- a bilayer of ZrSSe (S-Zr-Se from the bottom) on SnSe2 in AbC BcA stacking, sites lettered from the bottom, anions in capitals, strained to a common lattice: rev-vdW-DF2 (remark: not checked against measurements) theoretical band gap 0.47 eV
- Ca-doped monoclinic Hf0.75Zr0.25O2 (P21/c) with Ca on 3.12% of cation sites and charge-compensating vacancies on 1.56% of O sites, stress-free, one quasi-random Hf23Zr8CaO63 cell: DFT-HSE06 (remark: not checked against measurements) theoretical band gap (counting any defect levels) 5.38 eV
- 8-formula-unit perovskite SrTiO3 cell containing 2 Er in place of Ti and 1 vacant O site, lowest arrangement found, stress-free, space group P1: HSE06 on r2SCAN+rVV10 geometries (remark: not checked against measurements; 4f levels left out) theoretical band gap 4.50 eV
- layered hexagonal AlN (layers constrained to be planar) doped with 18.8% Mg on the cation sublattice and charge-compensated by 6.25% vacancies on the N sublattice, stress-free, one quasi-random Al39Mg9N45 cell: HSE06 on r2SCAN+rVV10 geometries (remark: this method missed its lab check) theoretical band gap (counting any defect levels) 1.46 eV
- bilayer of GaSe-type Ga2SSe (S-Ga-Ga-Se from the bottom) on GaS in AbbA CaaC stacking, sites lettered from the bottom, anions in capitals, strained to a common lattice: HSE06 on r2SCAN+rVV10 geometries (remark: not checked against measurements) theoretical band gap 2.80 eV
- orthorhombic antipolar ZrO2 (space group No. 61, Pbca) containing silicon on 3.12% and tin on 3.12% of its cation sites, stress-free, one quasi-random Zr30SiSnO64 cell: HSE06 on r2SCAN+rVV10 geometries (remark: not checked against measurements) theoretical band gap (counting any defect levels) 5.10 eV
- barium hafnium oxide (Ba5Hf4O13) (I4/mmm): DD-PBE0 on r2SCAN+rVV10 geometries theoretical band gap 5.63 eV
- antipolar orthorhombic (Pbca) ZrO2 with Zn on 3.12% of the cation sites and compensating vacancies on 1.56% of the O sites, clamped to the polar phase's (001) plane at +2% biaxial strain, in its own lowest orientation, one quasi-random Zr31ZnO63 cell: DFT-r2SCAN (remark: not checked against measurements) theoretical band gap (counting any defect levels) 4.04 eV
- (Be, Si) co-doped layered hexagonal GaN with 12.5% Be and 12.5% Si on the cation sites, layers held flat, stress-free, one quasi-random Ga36Be6Si6N48 cell: HSE06 on r2SCAN+rVV10 geometries (remark: this method missed its lab check) theoretical band gap (counting any defect levels) 2.75 eV
- (Mg, Hf) co-doped layered hexagonal GaN with 16.7% Mg and 16.7% Hf on the cation sites, layers held flat, clamped to the wurtzite phase's (0001) plane at +2% biaxial strain, one quasi-random Ga32Mg8Hf8N48 cell: DFT-PBEsol (remark: the same calculation in HSE06 missed its lab check) theoretical band gap (counting any defect levels) 1.44 eV
- AlN (wurtzite), Y content 33.3% of cation sites, (0001) film at +3% biaxial strain, one quasi-random Al32Y16N48 cell, lowest unconstrained path found for polarization reversal in 48 formula units: HSE06 on r2SCAN+rVV10 geometries theoretical band gap (at the transition state) 3.45 eV
- antipolar orthorhombic (Pbca) Hf0.5Zr0.5O2 with Se on 6.25% of the anion sites, stress-free, one quasi-random Hf16Zr16O60Se4 cell: DFT-PBEsol (remark: not checked against measurements; the antipolar phase is strongly distorted) theoretical band gap (counting any defect levels) 1.49 eV